First-principles data

## copper gold silicide CuAu$_{5}$Si (P4/mmm)
DFT-r2SCAN results
L*: 88
CIELAB a*: 1
b* (CIELAB color): 15
C*$_{ab}$: 15

## Y-Ag-Ga compound Y$_{3}$Ag$_{2}$Ga (P$\bar{3}$m1)
DFT-r2SCAN results
L*: 73
CIELAB a*: 2
b* (CIELAB color): 3
C*$_{ab}$: 3